Simulation summary

When YPdZn4 (space group F-43m) is calculated with HSE06 hybrid DFT, the electronic density of states near the Fermi level (within about 0.4 eV) is 0.451 states/eV per atom.

When the point defect Y$_{\mathrm{Nb}}$ in 1T-niobium diselenide (1 out of 9) is calculated with r2SCAN meta-GGA, the electronic density of states near the Fermi level (within about 0.4 eV) is 0.518 states/eV per atom.

We ran DFT (PBEsol) on Co2PtNi2Al5 (space group P4mm) and found that its electronic density of states near the Fermi level (within about 0.4 eV) is 0.473 states/eV per atom.

When inverse Heusler Fe2CoSi (space group F-43m) is calculated with r2SCAN-L, the electronic density of states near the Fermi level (within about 0.4 eV) is 0.442 states/eV per atom, the spin polarization ratio near the Fermi energy is 33.59 % and the largest local magnetic moment (spin contribution) is 2.645 μ_B.

When the neutral point defect V$_{\mathrm{N}}$ in dimolybdenum nitride (Mo$_2$N) (space group Pmmn, #59) (cell size N$_{atoms}$ = 24) is calculated with r2SCAN meta-GGA, the electronic density of states near the Fermi level (within about 0.4 eV) is 0.507 states/eV per atom.

We ran vdW-DF2 on Mg$_3$N$_8$Ta$_3$Ti (space group R$\bar{3}$m, #166) and found that its electronic density of states near the Fermi level (within about 0.4 eV) is 0.179 states/eV per atom.

We ran HSE06 hybrid DFT on Al$_5$CoCu$_2$NiRu (space group Amm2, #38) and found that its electronic density of states near the Fermi level (within about 0.4 eV) is 0.216 states/eV per atom, its spin polarization ratio near the Fermi energy is 5.44 %, its largest local magnetic moment (spin contribution) is 1.444 μ_B and its ΔH$_{mix}$ relative to RuNi$_2$Cu$_2$Al$_5$ (Amm2) and RuCo$_2$Cu$_2$Al$_5$ (Amm2) is -0.395 meV/atom.

When S$_2$Se$_6$Sn$_3$Ta (space group P3m1, #156) is calculated with rVV10, the electronic density of states near the Fermi level (within about 0.4 eV) is 0.265 states/eV per atom.

We ran r2SCAN+D3(BJ)-ATM on the point defect Nb$_{\mathrm{Zr}}$ (site 2 of 3) in S$_2$Te$_4$Zr$_3$ (space group P3m1, #156) (1 out of 12) (remark: doubtful) and found that its electronic density of states near the Fermi level (within about 0.4 eV) is 0.299 states/eV per atom.

We ran rev-vdW-DF2 on the point defect In$_{\mathrm{Al}}$ (next to 6 Al, 6 Ni and 2 Pt) in Al$_3$Ni$_2$Pt (space group Pmmm, #47) (1 out of 12) and found that its electronic density of states near the Fermi level (within about 0.4 eV) is 0.413 states/eV per atom.

When the neutral point defect Ca$_{\mathrm{Cu}}$ in Ca$_4$CuIr (space group C2/c, #15) (cell size N$_{atoms}$ = 24) is calculated with DFT (PBEsol), the electronic density of states near the Fermi level (within about 0.4 eV) is 0.653 states/eV per atom.

We ran TM on Lu substituting for Sc (next to 3 La and 9 Sc) in La2Sc3 (space group R-3m) (1 in 21) and found that its electronic density of states near the Fermi level (within about 0.4 eV) is 1.424 states/eV per atom.

When the neutral point defect Au$_{\mathrm{In}}$ (site 1 of 2) in AuIn$_3$Zr$_4$ (space group P4/mmm, #123) (cell size N$_{atoms}$ = 32) is calculated with rev-vdW-DF2, the electronic density of states near the Fermi level (within about 0.4 eV) is 0.728 states/eV per atom.

When the neutral point defect Sn$_{\mathrm{i}}$ in OSn$_2$Ti$_6$ (space group P$\bar{3}$m1, #164) (cell size N$_{atoms}$ = 27) is calculated with DFT-LDA, the electronic density of states near the Fermi level (within about 0.4 eV) is 0.910 states/eV per atom.

We ran DFT (PBEsol) on BiSc$_2$Se (space group R$\bar{3}$m, #166) and found that its electronic density of states near the Fermi level (within about 0.4 eV) is 0.498 states/eV per atom.

We ran HSE06 hybrid DFT on the neutral point defect Si$_{\mathrm{Ru}}$ (site 3 of 3) in Ru$_5$SiTi$_4$ (space group P4/mmm, #123) (cell size N$_{atoms}$ = 40) and found that its electronic density of states near the Fermi level (within about 0.4 eV) is 0.219 states/eV per atom.